According to r2SCAN, cubic Ti$_3$Mo$_5$ intermetallic [Im$\bar{3}$m] has an electron-phonon coupling parameter of 1.280 and an electron mean free path λ (300 K) of 2.516 nm.